Within r2SCAN, TaVO3F4 in Pm is found to have a density of 4.59 g/cm^3, an energy above the convex hull of competing phases of 25 meV/atom and an atomization energy per atom of 5.79 eV/atom.

Zn2MnHf in No. 156 was studied in r2SCAN, where its ΔHf equals -0.23 eV/atom.